First-principles data

- OH-covered a-SiO2 with 4.1 OH sites per nm², reaction O-H* + O-Nb(OEt)4* → (O)2Nb(OEt)3* + EtOH (later ligand exchange; following O-H* + Nb(OEt)5 → O-Nb(OEt)4* + EtOH; the grafted Nb is bonded to one O and one OH of the surface), simulation cell of area 1.45 nm²: transition-state theory on RPBE//r2SCAN+rVV10 (remark: r2SCAN+rVV10 missed its lab check on barriers; one patch of a glass that a learned potential made) log10 of the rate constant of crossing the barrier in s⁻¹ (100 °C) 8.6, log10 of the rate constant of crossing the barrier in s⁻¹ (200 °C) 9.4, log10 of the rate constant of crossing the barrier in s⁻¹ (300 °C) 9.9, log10 of the rate constant of crossing the barrier in s⁻¹ (400 °C) 10.2
- otherwise clean Si(001)-(2×1) with a Ge top layer, reaction SiHCl2* → SiCl2* + H* (decomposition of an adsorbed fragment; the group's H moves to a surface Ge atom that is two bonds from its site) at the two atoms of one dimer (Ge-SiHCl2 and Ge-H), surface supercell of 2.36 nm²: transition-state theory on r2SCAN+rVV10 (remark: this method missed its lab check on barriers; a bare dimer is flat rather than buckled in some state; a lower path may exist; a spin crossing wasn't calculated; its electronic state is in doubt; the reference surface relaxed to a lower form) log10 of the rate constant of crossing the barrier in s⁻¹ (400 °C) 4.5, log10 of the rate constant of crossing the barrier in s⁻¹ (600 °C) 6.5, log10 of the rate constant of crossing the barrier in s⁻¹ (800 °C) 7.8, log10 of the rate constant of crossing the barrier in s⁻¹ (1000 °C) 8.7
- silicon (001)-2x1 passivated with hydrogen except at the sites involved, reaction C3H7* → H* + C3H6(g) (β-hydride elimination; the group's β H atom goes to the Si atom that bore the alkyl) at the two atoms of one dimer (Si-C3H7 and Si-H), simulation cell of area 2.36 nm²: transition-state theory on rev-vdW-DF2//r2SCAN+rVV10 (remark: not checked against measurements) log10 of the rate constant of crossing the barrier in s⁻¹ (400 °C) -7.9, log10 of the rate constant of crossing the barrier in s⁻¹ (600 °C) -2.9, log10 of the rate constant of crossing the barrier in s⁻¹ (800 °C) 0.2, log10 of the rate constant of crossing the barrier in s⁻¹ (1000 °C) 2.4
- Ge(100)-2×1 with the dangling bond of every dimer atom saturated by one H, etch step (*Ge)2(*GeH)GeF + HF(g) + H2O(g) → (*Ge)2GeF2 + *GeH2 + H2O(g) (HF breaking the Ge-Ge dimer bond, with H2O as the proton's relay), in-plane cell area of 1.28 nm²: transition-state theory on HSE06-D3(BJ)//r2SCAN+rVV10 with a ωB97M-V cluster correction (remark: r2SCAN+rVV10 missed its lab check on barriers) log10 of the rate constant of crossing the barrier in s⁻¹ (from the adsorbed state, 25 °C) -11.4, log10 of the rate constant of crossing the barrier in s⁻¹ (from the adsorbed state, 250 °C) -1.3, log10 of the rate constant of crossing the barrier in s⁻¹ (from the adsorbed state, 600 °C) 4.1
- otherwise clean GaAs(001) c(4×4)α, reaction AsH2C(CH3)3(g) + CH3* → AsHC(CH3)3* + CH4(g) (exchange with a surface group; the molecule's H atom bonds to the surface group's C atom, and the rest of the molecule stays on the surface) at a surface Ga atom, with H on a neighbouring As, dimer in the middle of its block, 1.28 nm² surface cell: transition-state theory on r2SCAN+rVV10 (remark: not checked against measurements) log10 of the rate constant of crossing the barrier in s⁻¹ (from the adsorbed state, 400 °C) 1.4, log10 of the rate constant of crossing the barrier in s⁻¹ (from the adsorbed state, 550 °C) 3.4, log10 of the rate constant of crossing the barrier in s⁻¹ (from the adsorbed state, 700 °C) 4.8
- β-phase Si3N4(0001) at coverages of 6.0 NH2 nm⁻² and 6.0 NH nm⁻², reaction N-H* + B(OEt)3 → N-B(OEt)2* + EtOH (first ligand exchange), simulation cell of area 1.50 nm²: transition-state theory on rev-vdW-DF2//r2SCAN+rVV10 (remark: r2SCAN+rVV10 missed its lab check on barriers) log10 of the rate constant of crossing the barrier in s⁻¹ (from the adsorbed state, 100 °C) -2.8, log10 of the rate constant of crossing the barrier in s⁻¹ (from the adsorbed state, 200 °C) 0.4, log10 of the rate constant of crossing the barrier in s⁻¹ (from the adsorbed state, 300 °C) 2.5, log10 of the rate constant of crossing the barrier in s⁻¹ (from the adsorbed state, 400 °C) 3.9